Calculated properties

## Cd2SeTe (P-4m2)
r²SCAN results
remark: without LO-TO splitting
ω_max(Γ): 165 1/cm

## Fe2Co7Pd3 (Cm)
r²SCAN results
remark: doubtful: it relaxed to a cell whose proportions differ from the given one's by over 8%
D(E) averaged from about 0.4 eV below to about 0.4 eV above EF: 0.711 states/eV per atom
spin polarisation near the Fermi level: -64.77 %
maximum local spin moment: 3.171 Bohr magnetons

## InRuNi2C (P4/mmm)
WC results
D(E) averaged from about 0.2 eV below to about 0.2 eV above EF: 0.508 states/eV per atom

## Lu2SnO (P4/nmm)
HSE results
D(E) averaged from about 0.2 eV below to about 0.2 eV above EF: 0.094 states/eV per atom

## MnAu14Sn (P4/mmm)
HSE results
net magnetization: 0.3 Bohr magnetons per atom

## cubic Mn3Ga (Fm-3m)
GGA-PBEsol results
volume per atom: 12 Å3/atom

## Mo4ZrSTe9 (Cm)
LDA results
remark: doubtful: it includes the strain energy of another functional's geometry
ΔHf: -0.4 eV/atom

## Sc4PSe3 (I4/mmm)
HSE12s+SOC results
D(E) averaged from about 0.2 eV below to about 0.2 eV above EF: 0.336 states/eV per atom

## stannic fluoride (I-43m)
LDA results
calculated Eg (direct): 1.998 eV

## V4Cr (R-3m), -3% uniaxial strain along [0001]
LDA results
D(E) averaged from about 0.2 eV below to about 0.2 eV above EF: 1.478 states/eV per atom

## MgTaPtAu (P4mm)
r²SCAN results
unit cell dimension a: 2.920 Å
c: 7.771 Å
crystal density: 14.97 g/cm3
average nearest-neighbor distance: 2.802 Å

## Pb5Si4C3 (Pm)
GGA-PBEsol results
D(E) averaged from about 0.4 eV below to about 0.4 eV above EF: 0.281 states/eV per atom

## PbSO3 (P21/m), +3.6% shear strain between [010] and [100]
r²SCAN results
directional harmonic mean hole mass ⟨1/mh*⟩⁻¹: 2.245 m₀
strain energy Es: 1.635 meV per atom
stress in shear: 1.015 GPa

## CoAu2AgIn (P3m1)
OFR2 results
net magnetization: 0.3 Bohr magnetons per atom

## FeCoNi2 (Pmmm)
SevenNet-l3i5 (machine-learned potential) results
volume per atom: 11 Å3/atom

## Rb5AgO2Te (P4/mmm)
HSE results
calculated E_gap: 2.4 eV

## Ta2W5 (C2/m), +3% biaxial strain in the (001) plane
r²SCAN results
longest Ta–neighbour distance in the first coordination sphere: 3.285 Å
relative change in the (001) interplanar spacing: -2.347 %

## BaPd (Pnma)
GGA-PBEsol results
calculated E_gap: 0.0 eV

## Ba2IrPtSe6 (Fm-3m), at 2 GPa
GGA-PBEsol results
volume per atom: 24 Å3/atom

## CoPt2Pd (P4/mmm)
PET-OMat-S (machine-learned potential) results
volume per atom: 14 Å3/atom

## platinous bromide (Pa-3), on the lattice of PdBr2
GGA-PBEsol results
D(E) averaged from about 0.4 eV below to about 0.4 eV above EF: 0.485 states/eV per atom
C11: 77.62 GPa
C12: 99.80 GPa
C44: 10.41 GPa

## BaSrHg2Sb2 (P-3m1), at 2 GPa
r²SCAN results
unit cell dimension a: 5.143 Å
c: 7.995 Å
crystal density: 7.884 g/cm3
average nearest-neighbor distance: 3.159 Å
distance from mercury to the closest atom in its first coordination shell: 3.010 Å
longest Hg–neighbour distance in the first coordination sphere: 3.414 Å

## CsCl-type plutonium monosulphide
r²SCAN results
D(E) averaged from about 0.2 eV below to about 0.2 eV above EF: 0.717 states/eV per atom
Fermi velocity averaged over the Fermi surface: 2.351 10⁵ m/s
spin polarisation near the Fermi level: 93.09 %
maximum local spin moment: 5.678 Bohr magnetons

## Te2O2SeS (Pm), +1% biaxial strain in the (001) plane
HSE06+BSE results
median optical transition energy E_med: 4.110 eV